C24H16 (P21), at 4 GPa / non-SCC DFTB+LJ (tight binding) / hole effective mass m<sub>h</sub>* harmonically averaged over directions 6.842 mₑ
CuAg<sub>2</sub>PCl<sub>6</sub> (R3) / rev-vdW-DF2 (remark: doubtful) / hole effective mass m<sub>h</sub>* harmonically averaged over directions 1.218 mₑ
Cs₃KRb₂O₆ (Imm2, #44) / DFT-PBEsol / hole effective mass m<sub>h</sub>* harmonically averaged over directions 1.909 mₑ
GaAl4As5 (I-4m2), +2% uniaxial strain along [110] / r²SCAN+rVV10 / hole effective mass m<sub>h</sub>* harmonically averaged over directions 0.241 mₑ
Sn₄Pb₄SeSTe₆ (P1̄, #2) / DFT-r2SCAN (remark: doubtful) / hole effective mass m<sub>h</sub>* harmonically averaged over directions 0.079 mₑ
Rb<sub>3</sub>AlF<sub>6</sub> (I4/mmm), constrained to the Cs<sub>3</sub>AlF<sub>6</sub> lattice / DFT-r2SCAN (remark: doubtful) / hole effective mass m<sub>h</sub>* harmonically averaged over directions 7.055 mₑ
CH<sub>6</sub>N<sub>4</sub>O<sub>4</sub> (P2<sub>1</sub>/c), at 8 GPa / r²SCAN+D3(BJ) / hole effective mass m<sub>h</sub>* harmonically averaged over directions 2.137 mₑ
B<sub>7</sub>N<sub>4</sub>P<sub>3</sub> (I-4m2), +3% [100] uniaxial strain, lateral dimensions fixed / GFN1-xTB (tight binding) / hole effective mass m<sub>h</sub>* harmonically averaged over directions 0.525 mₑ / energy relative to the unstrained structure 12.35 meV/atom / uniaxial tensile stress (negative in compression) 15.36 GPa
Hg6TeS3Se2, sheet / DFT-r2SCAN (remark: doubtful) / hole effective mass m<sub>h</sub>* harmonically averaged over directions 0.272 mₑ
Y<sub>4</sub>GaAlN<sub>6</sub> (C2/m), constrained to the Y<sub>4</sub>GaScN<sub>6</sub> lattice / mBEEF / hole effective mass m<sub>h</sub>* harmonically averaged over directions 0.489 mₑ
GdCuF<sub>6</sub> (R-3m) / DFT-r2SCAN (remark: doubtful) / hole effective mass m<sub>h</sub>* harmonically averaged over directions 1.437 mₑ
C<sub>4</sub>H<sub>12</sub>Si (Pnma), at 4 GPa / rVV10 / hole effective mass m<sub>h</sub>* harmonically averaged over directions 1.472 mₑ
ScGeBiTe<sub>4</sub>, sheet / DFT (LDA) / hole effective mass m<sub>h</sub>* harmonically averaged over directions 0.420 mₑ
CuCN (P6mm), +2.4% biaxial strain in the (11-20) plane / DFT-PBEsol / hole effective mass m<sub>h</sub>* harmonically averaged over directions 2.163 mₑ / energy relative to the unstrained structure 16.12 meV/atom / ⟨σ<sub>∥</sub>⟩ (tension positive) 7.447 GPa
lanthanum copper oxyselenide (LaCuOSe) (P4/nmm) / DFT-r2SCAN / hole effective mass m<sub>h</sub>* harmonically averaged over directions 0.675 mₑ; vs expt.: LaCuOSe (P4/nmm): hole mass = 1.6 m_e (1.7e+21 carriers per cm³, 298 K, Mg-doped, degenerate p-type, epitaxial film, free-carrier absorption)
Sr<sub>2</sub>CaNSb (Imma) / DFT-r2SCAN / hole effective mass m<sub>h</sub>* harmonically averaged over directions 0.226 mₑ / highest Γ-point phonon frequency of the simulation cell 406.4 1/cm
Al2TeO6 (P-31m), +3% biaxial strain in the (11-20) plane / DFT (LDA) (remark: doubtful) / hole effective mass m<sub>h</sub>* harmonically averaged over directions 0.850 mₑ
Ag<sub>2</sub>SiS<sub>3</sub> (Cc), constrained to the Ag<sub>2</sub>GeS<sub>3</sub> lattice / DFT-r2SCAN / hole effective mass m<sub>h</sub>* harmonically averaged over directions 1.484 mₑ
In<sub>3</sub>Al<sub>5</sub>PAs<sub>7</sub> (Pm) / DFT-r2SCAN / hole effective mass m<sub>h</sub>* harmonically averaged over directions 0.239 mₑ / median photon energy hν for optical transitions 4.560 eV
C<sub>6</sub>H<sub>8</sub>N<sub>10</sub>O<sub>10</sub> (P-1), at 6 GPa / r²SCAN+D3(BJ) (remark: doubtful) / hole effective mass m<sub>h</sub>* harmonically averaged over directions 2.103 mₑ
RbIrS<sub>2</sub> (P6<sub>3</sub>/mmc) / DFT-PBEsol / hole effective mass m<sub>h</sub>* harmonically averaged over directions 0.862 mₑ / G<sub>VRH</sub> 42.70 GPa / Hill-averaged Young's modulus 108.1 GPa / single-crystal elastic constant C11 170.1 GPa / single-crystal elastic constant C12 63.41 GPa
Na<sub>4</sub>GaCl<sub>5</sub> (C2/m), (001) biaxial strain, ε<sub>∥</sub> = +2%, ε<sub>⊥</sub> = 0 / DFT-PBEsol / hole effective mass m<sub>h</sub>* harmonically averaged over directions 2.213 mₑ / energy relative to the unstrained structure 2.577 meV/atom / ⟨σ<sub>∥</sub>⟩ (tension positive) 1.117 GPa
ordered Si<sub>0.5</sub>Ge<sub>0.3</sub>Sn<sub>0.2</sub> (Cm) / DFT-r2SCAN / hole effective mass m<sub>h</sub>* harmonically averaged over directions 0.149 mₑ
Ga<sub>4</sub>Al<sub>3</sub>As<sub>7</sub> (R3), at 2 GPa / DFT (LDA) (remark: doubtful: the result may owe much to the strain of another method's geometry) / hole effective mass m<sub>h</sub>* harmonically averaged over directions 0.151 mₑ
MgAgAlSe3 (Cm) / MS0 / hole effective mass m<sub>h</sub>* harmonically averaged over directions 0.974 mₑ
RbKCuAs (P2<sub>1</sub>/m) / DFT-r2SCAN (remark: doubtful) / hole effective mass m<sub>h</sub>* harmonically averaged over directions 2.472 mₑ
Mg<sub>2</sub>LaBiO<sub>6</sub> (R3) / DFT-HSE06 (remark: doubtful) / hole effective mass m<sub>h</sub>* harmonically averaged over directions 2.473 mₑ
KNaZn<sub>3</sub>O<sub>4</sub> (Cm), biaxially strained by +0.75% in the (001) plane / DFT-PBEsol (remark: doubtful) / hole effective mass m<sub>h</sub>* harmonically averaged over directions 1.048 mₑ
Cs<sub>3</sub>TaSe<sub>4</sub> (I-42m), at 1.5 GPa / MS-PBEl / hole effective mass m<sub>h</sub>* harmonically averaged over directions 2.266 mₑ
Pb4SrTe5 (R-3m), +0.8% biaxial strain in the (0001) plane / DFT-r2SCAN / hole effective mass m<sub>h</sub>* harmonically averaged over directions 0.200 mₑ / energy relative to the unstrained structure 0.812 meV/atom / ⟨σ<sub>∥</sub>⟩ (tension positive) 0.468 GPa
C10H7Sb3 (P-1) / r²SCAN+rVV10 (remark: doubtful) / hole effective mass m<sub>h</sub>* harmonically averaged over directions 0.693 mₑ
Fr3KBr4 (Cmmm), -3% uniaxial strain along [010] / DFT-r2SCAN (remark: doubtful) / hole effective mass m<sub>h</sub>* harmonically averaged over directions 1.195 mₑ